DFT (r2SCAN) run on CoSi in Pnma, No. 62 finished: formation energy = -0.43 eV/atom [experiment: CoSi (P213): formation enthalpy = -100.3 kJ/mol, or -0.5198 eV/atom]
DFT (r2SCAN) run on Pt₃Tl in Pm3̄m, No. 221 finished: formation energy = -0.05 eV/atom